{"compound": "calcium cobalt rhodium arsenide (CaCo3Rh3As4)", "space_group": "P-6m2, hexagonal", "method": "DFT (r2SCAN)", "bulk modulus B [GPa]": 159}
{"compound": "chromium cobalt phosphide (CrCoP2)", "space_group": "Pmc21, orthorhombic", "method": "DFT (r2SCAN)", "bulk modulus B [GPa]": 163}
{"compound": "hexagonal Y(OH)3", "method": "DFT (r2SCAN)", "bulk modulus B [GPa]": 82}
{"compound": "Sn3SbTe2", "space_group": "I4mm", "method": "r2SCAN+rVV10", "bulk modulus B [GPa]": 42}
{"compound": "intermetallic MgAg2Sn", "space_group": "P4/mmm, tetragonal", "method": "DFT (r2SCAN)", "bulk modulus B [GPa]": 75}
{"compound": "C13H9BF2N2O", "space_group": "Cc", "method": "r2SCAN+rVV10", "bulk modulus B [GPa]": 10}
{"compound": "K3DySi2O7", "space_group": "P63/mcm, hexagonal", "method": "DFT (r2SCAN)", "bulk modulus B [GPa]": 97}
{"compound": "2H-WSe2", "space_group": "P63/mmc, hexagonal", "method": "r2SCAN+rVV10", "bulk modulus B [GPa]": 52, "measured": "bulk modulus = 72 GPa"}
{"compound": "NaGe2N3", "space_group": "Cmc21, orthorhombic", "method": "DFT (r2SCAN)", "bulk modulus B [GPa]": 152}
{"compound": "K4Ge9O20", "space_group": "I41/a, tetragonal", "method": "DFT (r2SCAN)", "bulk modulus B [GPa]": 60}
{"compound": "intermetallic Sc2MgRh4Zn", "space_group": "R-3m, rhombohedral", "method": "DFT (r2SCAN)", "bulk modulus B [GPa]": 153}
{"compound": "scandium platinum silicide (Sc2PtSi)", "space_group": "P21/m, monoclinic", "method": "DFT (r2SCAN)", "bulk modulus B [GPa]": 113}
{"compound": "intermetallic ScTi2Ni9", "space_group": "P4/mmm, tetragonal", "method": "DFT (r2SCAN)", "bulk modulus B [GPa]": 194}
{"compound": "intermetallic MnFeZn6", "space_group": "P4/mmm, tetragonal", "method": "DFT (r2SCAN)", "bulk modulus B [GPa]": 107}
{"compound": "intermetallic SmAuBi2", "space_group": "P4/nmm, tetragonal", "method": "r2SCAN+rVV10", "bulk modulus B [GPa]": 72}
{"compound": "MnFeSi2O6", "space_group": "C2/c", "method": "r2SCAN+U", "bulk modulus B [GPa]": 91}
{"compound": "ZnRuTaO6", "space_group": "P42nm", "method": "DFT (r2SCAN)", "bulk modulus B [GPa]": 206}
{"compound": "intermetallic Sc3ZrZn8", "space_group": "P3m1, trigonal", "method": "DFT (r2SCAN)", "bulk modulus B [GPa]": 95}
{"compound": "intermetallic La4Pd3Zn", "space_group": "Pmm2, orthorhombic", "method": "DFT (r2SCAN)", "bulk modulus B [GPa]": 61}
{"compound": "Y8Si5As", "space_group": "I-4, tetragonal", "method": "DFT (r2SCAN)", "bulk modulus B [GPa]": 74}
{"compound": "LiGa(NH2)4", "space_group": "P21, monoclinic", "method": "r2SCAN+rVV10", "bulk modulus B [GPa]": 16}
{"compound": "bismuth gallium ruthenium oxide (BiGaRuO6)", "space_group": "P42nm, tetragonal", "method": "DFT (r2SCAN)", "bulk modulus B [GPa]": 179}
{"compound": "Zr8C3P2N3", "space_group": "P-3m1, trigonal", "method": "DFT (r2SCAN)", "bulk modulus B [GPa]": 211}
{"compound": "LaPdGeSi2", "space_group": "I4mm, tetragonal", "method": "DFT (r2SCAN)", "bulk modulus B [GPa]": 105}